Q: What does optB88-vdW//r²SCAN+rVV10 give for the reaction MoOCl4 → MoOCl3* + Cl* at a full inhibitor layer of acetylacetone (enol) (bound by Hacac → C5H7O2* + ½ H2; 2.7 per nm²), less one molecule per cell, on bare W(110) (1.48 nm² cell) (remark: not checked against measurements; other bonds change too)?
A: The energy change of reaction from isolated reactants to adsorbed products is -5.49 eV.

Q: What does HSE give for Al on Ti's site in a stack of amorphous HfO2 between Ti3AlC(001) electrodes (in the outermost electrode layer at interface 1, site coordinated by 4 Al, 1 C and 1 O, areal density 7.2×10¹³ cm⁻²) (remark: one site in one model; run without spin; only its sign was checked against measurements)?
A: The electron barrier shift (positive for an increase in effective work function) is -0.02 eV.

Q: What does r²SCAN give for an O atom (bonded to 3 In; 3.19 Å from the defect) at interstitial H (charge -1; as a hydroxyl; nearest metals In at 2.6 Å, In at 2.7 Å, In at 3.0 Å, In at 3.2 Å and In at 3.2 Å) in a-In2O3 (remark: not checked against measurements; a learned potential made the glass; it may ionize in a larger cell; metals trap two of the electrons, and in HSE06 such forms are almost never as stable as charge +1; includes a lasting rearrangement of the glass; without the cell's charged background, about 0.2 eV higher per unit of positive charge; with the core hole its sign may differ)?
A: The ΔEB(O 1s, initial state) with respect to the pristine-film O average is -0.68 eV and the defect-induced initial-state shift in the O 1s binding energy of the same atom is -0.63 eV.

Task: estimate the one-shot HSE06 on r²SCAN+rVV10 orbitals and geometries result for an m-HfO2 (011) slab in vacuum (P21/c, 8 cation layers) (37 Å² surface cell, 3 NH3 added to each of the top and bottom faces) (remark: not checked against measurements; sensitive to the arrangement of H; the k-mesh can miss a band edge).
Answer: χ (from bulk CBM, face with higher E_vac) -0.59 eV and electron affinity (EA) based on the bulk conduction band edge, on the side where the vacuum level is lower -0.71 eV